tetragonal iron oxyfluoride in P4₂/m, No. 84 | r²SCAN+U | c_V(298 K) 0.652 J/(g K)